DFT results

With r2SCAN+U, we obtain for Ca2Tm2Cu5O10 in P21/c a modulus of rigidity of 54 GPa and a Young's modulus of elasticity of 143 GPa. Calculations on Mo1 Nb2 Ti1 in F-43m, cubic with r²SCAN yield an atomic volume of 16.9 Å³ per atom. Calculations on Ga2 In5 N7 in P3₁, trigonal with r²SCAN yield a modulus of rigidity of 67 GPa and a Young's modulus of elasticity of 176 GPa. With r2SCAN's bands fitted to HSE06's (with spin-orbit coupling), we obtain for 2H-silicon carbide in P6₃mc, hexagonal (temperature: 300, bands: hse06, carriers: holes, doping: 19) an E_CBM − E_VBM of the bands used (HSE06+SOC) of 3.16 eV. With r2SCAN, averaged at 300 K, over all directions, we obtain for Mg4 N4 Ti1 in P-1, triclinic a ⟨mh*⟩ of 3.57 m0. With r²SCAN, we obtain for K2 Na1 P1 in R3m, rhombohedral a formation energy per atom of -0.36 eV per atom. With r²SCAN, we obtain for MgB2N2 in R-3m a net magnetic moment μ of 0.00 μB/atom. With r²SCAN, we obtain for ScNi2CuBe2 in Cmmm a room-temperature resistivity of 12.0 μΩ-cm.